Q: What does r2SCAN+rVV10 give for Rb2HgSnTe4 (I-42m)?
A: The net spin moment is 0.00 μB per atom.

Task: estimate the DFT-HSE06 result for monoclinic silver antimony sulfide (C2/c).
Answer: valence band complexity factor N<sub>v</sub>*K* from HSE06 3.1, hole mass m<sub>h</sub> along the lowest-mass direction with the HSE06 hybrid functional 0.93 m₀, m<sub>h</sub>* in the heaviest direction (HSE06) 1.83 m₀, minimum same-k energy spacing between the topmost valence band and the next near the valence band maximum in HSE06 0.13 eV, assured p-type complexity factor at the HSE06 level 2.4 and assured hole density-of-states effective mass (HSE06) 1.60 m₀

Task: estimate the r2SCAN+rVV10 result for Tl2CdGeTe4 (I-42m).
Answer: crystallographic density D<sub>x</sub> 7.24 g/cc, energy relative to the most stable decomposition products -14 meV/atom and atomization energy per atom 2.84 eV/atom

Task: estimate the DFT-r2SCAN result for a (100)-oriented orthorhombic GaCa<sub>3</sub>As<sub>3</sub> surface (Pnma).
Answer: IP 3.42 eV